Calculated properties

Within r²SCANh, α-Zn$_3$V$_2$O$_8$ is found to have a formation energy of -2.17 eV/atom.

Be1 O4 Rh2 [Pnma] was studied in r²SCAN, where its formation energy equals -1.51 eV/atom.

Al8 Co1 Mg2 [P4/mmm] was studied in r²SCAN, where its formation energy equals -0.10 eV/atom.

O12 Te3 W1 [P-1] was studied in r²SCAN, where its formation energy equals -1.26 eV/atom.

Within r²SCAN, Ba2 Ni5 Si4 [C2/m] is found to have a formation energy of -0.55 eV/atom.

Within r²SCAN, DyScS3 [Pnma] is found to have a formation energy of -2.30 eV/atom.

Within r²SCAN, As1 Ba1 F1 Zn1 [P4/nmm] is found to have a formation energy of -2.12 eV/atom.

LiInGeO4 [Pnma] was studied in r²SCAN, where its formation energy equals -1.98 eV/atom.

F6 K1 Li1 Ti1 [P2$_1$/c] was studied in r²SCAN, where its formation energy equals -3.52 eV/atom.

tetradymite-type Hf$_2$PTe$_2$ [R-3m] was studied in r²SCAN, where its formation energy equals -1.17 eV/atom.

Within r²SCAN+U+rVV10, Cl6 Mn2 Tl1 [P-31m] is found to have a formation energy of -1.38 eV/atom.

Within r²SCAN, Ca2 Ge1 O4 [Imma] is found to have a formation energy of -2.71 eV/atom.

TaNb3Ga2C2 [P3m1] was studied in r²SCAN, where its formation energy equals -0.60 eV/atom.

Cs1 Cu1 Se4 Sm2 [Cmcm] was studied in r²SCAN+rVV10, where its formation energy equals -1.77 eV/atom.

Within r²SCANh, Ag2 Hg1 Se4 Si1 [Pmn2$_1$] is found to have a formation energy of -0.37 eV/atom.

Within r²SCAN, Mo2 O9 Ra3 [R-3c] is found to have a formation energy of -2.73 eV/atom.